Calculated properties

[AM05] BaSrZr2O6 [Fm-3m] (remark: doubtful: it includes the strain energy of another functional's geometry): alloy formation enthalpy from the Pm-3m parent compounds BaZrO3 and SrZrO3 = 2.356 meV per atom